| Crystal | System | Theory | Remark | Result |
|---|---|---|---|---|
| HfO2 | knocked-on oxygen atom, monoclinic baddeleyite structure, axes a < b < c, β = 99°, bonded to 4 Hf, 192-atom cell at 0 K, kicked along [0.99 -1 -0.94], 71° from pointing at a bonded neighbour, on a line that passes 0.1 Å from the O atom 3.6 Å ahead | r2SCAN molecular dynamics | may be off, as a trajectory didn't conserve energy well | peak kinetic energy of any non-PKA atom (13.1 eV recoil) 2.6 eV; peak kinetic energy of any non-PKA atom (14.3 eV recoil) 2.4 eV |
| Cl_i in a-In-Ga-Zn-O (In:Ga:Zn = 4:2:3) | at a site where it rests at charge -1 as a chloride ion, with Cl bonded to Zn at 2.56 Å, In at 2.60 Å, Zn at 2.82 Å, In at 2.98 Å, Fermi level at the conduction band minimum, against ½Cl2 | HSE06 (relaxed in HSE06) | a learned potential made the glass; not checked against measurements; one site in one model; includes a lasting rearrangement of the glass | formation energy at charge -1 -0.24 eV |
| gaseous GeMe2(vinyl) | name: dimethyl(vinyl)germanium | PBE0-D3(BJ)//ωB97X-D3(BJ) | not checked against measurements | IE_v 7.10 eV; AIE 6.21 eV; EA (vertical) 0.62 eV; adiabatic EA 1.23 eV; vertical detachment energy (VDE) of the anion 1.78 eV |
| transition state of the gas-phase silylation Al(N(CH3)2)3 + SiH4 → Al(N(CH3)2)2(SiH3) + HN(CH3)2 | singlet-state reaction | ωB97X-D3(BJ) | - | forming H–N bond length 1.40 Å; Mayer bond order of the forming H-N bond 0.29 |
| Co at the fcc Ir Σ5 (210)[001] symmetric tilt GB | one segregated atom for every 0.83 nm² of boundary | RPBE | only its sign in r2SCAN was checked against measurements; the fracture surfaces are metastable | Rice-Wang change in work of separation per solute atom, solute at its most stable site on either fracture surface (negative if embrittling) -0.40 eV |
| H adatom on the Mo(110) surface with an initial (CH3)3CN areal density of 1.7 nm⁻² | periodic surface cell of 1.75 square nanometres | r2SCAN+rVV10//rev-vdW-DF2 | the same calculation in rev-vdW-DF2 missed its lab check on clean surfaces; the clean surface's cell may differ in width | ΔE_ads relative to the clean surface (positive = weaker adsorption) -0.06 eV |
| first TS in the Si-O bond-breaking reaction of HF2⁻(aq) with the SiO2 model cluster Si(OSiH3)F2-OSiH3 | 3 further explicit waters, etchant at 1 mol/L, associative path; at this point: Si-F forms | ωB97M-V/SMD//B3LYP-D4 | - | Wiberg bond index of the Si–O bond to the leaving group 0.75; IAO charge on the central Si atom 2.02 e; leaving O atom charge (IAO) -1.01 e; WBI(Si–F, forming) 0.19 |
| amorphous In-Ga-Zn oxide (In:Ga:Zn = 1:4:1) | Zn atom (bonded to 4 O; 3.03 Å from the defect) at an O vacancy holding two H (charge +2; as one H on metal and a hydroxyl; the missing O was bonded to 1 In and 2 Ga; nearest metals Ga at 1.6 Å, Ga at 2.0 Å, In at 2.6 Å, Ga at 3.2 Å and Ga at 3.3 Å) | HSE06 on r2SCAN geometries | such values missed their lab check; a learned potential made the glass | nuclear quadrupole coupling constant C_Q of ⁶⁷Zn 31.3 MHz |